Computed values

At the strained cells' levels (r²SCAN, without spin-orbit coupling) level, rhombohedral CdS<sub>3</sub>Sn<sub>12</sub>Te<sub>10</sub> [R3] (temperature: 300, bands: hse06, carriers: holes, doping: 19) shows a hole deformation potential of 3.0 eV.